Calculated properties

niobium substituting for gallium at the 180-degree domain wall on (10-10) in wurtzite GaN, zigzag IDB*, defect charge +2 e, 1 defect/99 Å² of domain wall / r2SCAN on r2SCAN+rVV10 geometries (remark: not checked against measurements; uncorrected for its images' field, which can attract the wall) / E_bind (defect–wall, positive when attractive) 0.200 eV / absolute domain-to-domain energy difference of the defect 0.000 eV
In in place of Ti at the head-to-tail 90° domain wall on (101) in tetragonal PbTiO3, charge -1, defect at (0.5, 0.5, 0.5) of the non-polar parent's cell, one defect per 89 Å² of wall / PBEsol on r2SCAN+rVV10 geometries (remark: not checked against measurements; the periodic cell distorts the wall's potential step; uncorrected for its images' field, which can attract the wall) / E_bind (defect–wall, positive when attractive) 0.103 eV / absolute domain-to-domain energy difference of the defect 0.000 eV
Al substituting for Hf at the 180° domain wall on (010) in ferroelectric orthorhombic (Pca2_1) HfO2, defect of charge -1 at (0, 0, 0) in paraelectric parent coordinates, one per 53 Å² of Pbca-like wall, tetragonal pattern inverted, polar layers unshifted / PBEsol on r2SCAN+rVV10 geometries (remark: not checked against measurements; uncorrected for its images' field, which can attract the wall) / E_bind (defect–wall, positive when attractive) 0.010 eV / absolute domain-to-domain energy difference of the defect 0.000 eV
H substituting for O at the 180° domain wall on (010) in ferroelectric orthorhombic (Pca2_1) Hf0.5Zr0.5O2, with the tetragonal pattern reversed and the polar layers in register, which is locally Pbca, cations ordered in planes that alternate along c, charge +1, defect at (0.25, 0.75, 0.25) of the non-polar parent's cell, 3-fold O site, one defect per 53 Å² of wall / r2SCAN on r2SCAN+rVV10 geometries (remark: not checked against measurements; uncorrected for its images' field, which can attract the wall) / E_bind (defect–wall, positive when attractive) 0.004 eV / absolute domain-to-domain energy difference of the defect 0.000 eV
Sc in place of Al paired with a vacancy of N at the 180° domain wall on (10-10) in wurtzite AlN, the zigzag inversion boundary IDB*, charge +1, defect at (0.333, 0.667, 0) and (0.333, 0.667, 0.5) of the non-polar parent's cell, one defect per 93 Å² of wall / r2SCAN+rVV10 (remark: not checked against measurements; uncorrected for its images' field, which can attract the wall) / E_bind (defect–wall, positive when attractive) 0.213 eV / absolute domain-to-domain energy difference of the defect 0.225 eV
La substituting for Hf at the 180° domain wall on (010) in ferroelectric orthorhombic (Pca2_1) Hf0.5Zr0.5O2, with the tetragonal pattern kept and the polar layers in register, cations ordered in planes that alternate along c, at -2% biaxial strain across the polar axis, charge -1, defect at (0, 0, 0) of the non-polar parent's cell, one defect per 53 Å² of wall / LDA on r2SCAN+rVV10 geometries (remark: not checked against measurements; the periodic cell distorts the wall's potential step; a lower state, in which the wall leaves or distant rows reverse, isn't counted; uncorrected for its images' field, which can attract the wall) / E_bind (defect–wall, positive when attractive) 0.456 eV
Ta-for-Li substitution at a (11-20)-plane 180° domain wall in the R3c phase of LiTaO3, Y wall, defect charge +4 e, site (0.25, 0.25, 0.25) of the paraelectric rhombohedral parent cell, A_wall = 81 Å² per defect / PBEsol on r2SCAN+rVV10 geometries (remark: not checked against measurements; the periodic cell distorts the wall's potential step; uncorrected for its images' field, which can attract the wall) / E_bind (defect–wall, positive when attractive) 0.033 eV / absolute domain-to-domain energy difference of the defect 0.000 eV
Gd in place of Hf at the 180° domain wall on (100) in polar orthorhombic (Pca21) Hf0.5Zr0.5O2, with the tetragonal pattern reversed and the polar layers in register, cations ordered in planes that alternate along c, charge -1, defect at (0, 0, 0) of the non-polar parent's cell, one defect per 51 Å² of wall / r2SCAN on r2SCAN+rVV10 geometries (remark: not checked against measurements; uncorrected for its images' field, which can attract the wall) / E_bind (defect–wall, positive when attractive) 0.177 eV / absolute domain-to-domain energy difference of the defect 0.005 eV
zirconium substituting for titanium at the 180-degree domain wall on (100) in tetragonal PbTiO3, pseudomorphic to SrTiO3, q = 0, defect coordinates (0.5, 0.5, 0.5) referred to the non-polar parent structure, defect coverage of one per 65 Å² of wall / LDA on r2SCAN+rVV10 geometries (remark: not checked against measurements) / E_bind (defect–wall, positive when attractive) 0.083 eV / absolute domain-to-domain energy difference of the defect 0.002 eV
Sc substituting for Al paired with O substituting for N at the 180° domain wall on (10-10) in wurtzite AlN, zigzag-type inversion domain wall (IDB*), charge +1, defect occupying (0.333, 0.667, 0) and (-0.333, 0.333, 0) of the non-polar reference cell, one per 185 Å² of wall / HSE06 on r2SCAN+rVV10 geometries (remark: not checked against measurements; uncorrected for its images' field, which can attract the wall) / E_bind (defect–wall, positive when attractive) 0.229 eV / absolute domain-to-domain energy difference of the defect 0.000 eV
iron substituted for titanium at the head-to-tail 90° (101) domain boundary in tetragonal PbTiO3, defect coordinates (0.5, 0.5, 0.5) referred to the nonpolar parent cell, charge q = -1, wall coverage of one defect per 89 Å² / PBEsol on r2SCAN+rVV10 geometries (remark: not checked against measurements; the periodic cell distorts the wall's potential step; uncorrected for its images' field, which can attract the wall) / E_bind (defect–wall, positive when attractive) 0.039 eV / absolute domain-to-domain energy difference of the defect 0.003 eV
tin substituting for titanium at the 180-degree domain wall on (100) in tetragonal PbTiO3, pseudomorphic to SrTiO3, q = 0, defect coordinates (0.5, 0.5, 0.5) referred to the non-polar parent structure, defect coverage of one per 65 Å² of wall / LDA on r2SCAN+rVV10 geometries (remark: not checked against measurements) / E_bind (defect–wall, positive when attractive) 0.111 eV / absolute domain-to-domain energy difference of the defect 0.002 eV
vacant Ga site at the (10-10)-oriented 180° domain wall in w-GaN, zigzag IDB*, defect charge -3 e, 1 defect/99 Å² of domain wall / r2SCAN on r2SCAN+rVV10 geometries (remark: not checked against measurements; uncorrected for its images' field, which can attract the wall) / E_bind (defect–wall, positive when attractive) 0.616 eV / absolute domain-to-domain energy difference of the defect 0.000 eV
Ce in place of Zr at the 180° domain wall on (010) in polar orthorhombic (Pca21) ZrO2, with the tetragonal pattern kept and the polar layers in register, charge 0, defect at (0, 0, 0) of the non-polar parent's cell, one defect per 54 Å² of wall / r2SCAN+rVV10 (remark: not checked against measurements) / E_bind (defect–wall, positive when attractive) 0.266 eV / absolute domain-to-domain energy difference of the defect 0.000 eV
Yb in place of Hf at the 180° domain wall on (010) in polar orthorhombic (Pca21) Hf0.5Zr0.5O2, with the tetragonal pattern reversed and the polar layers in register, which is locally Pbca, cations ordered in planes that alternate along c, charge -1, defect at (0, 0, 0) of the non-polar parent's cell, one defect per 53 Å² of wall / r2SCAN+rVV10 (remark: not checked against measurements; uncorrected for its images' field, which can attract the wall) / E_bind (defect–wall, positive when attractive) 0.037 eV / absolute domain-to-domain energy difference of the defect 0.000 eV
interstitial O at the 180° domain wall on (010) in polar orthorhombic (Pca21) Hf0.5Zr0.5O2, Pbca-like wall with tetragonal mode reversed and polar layers in registry, layered cation order along c, q = -2, defect at (0, 0, 0.5) in the nonpolar parent cell, one defect per 53 Å² of wall / PBEsol on r2SCAN+rVV10 geometries (remark: not checked against measurements; the defect partly reverses its neighbours; the defect changes its form as the wall passes; a layer can be half reversed, so the wall's places are only nominal; the extra O can hold its layer partly reversed; uncorrected for its images' field, which can attract the wall) / E_bind (defect–wall, positive when attractive) 0.020 eV